Calculated properties

When Be₅Fe (F4̄3m) (spin-polarized, FM) is calculated with mTASK, the net magnetic moment μ is 0.4 μ_B/atom.
When In3Ga3PSb5 (Pm) (+2.4% uniaxial strain along [001]) is calculated with PET-MAD-S 1.6 (machine-learned potential), the elastic strain energy is 4.430 meV atom⁻¹ and the uniaxial stress (+ tensile, − compressive) is 1.955 GPa.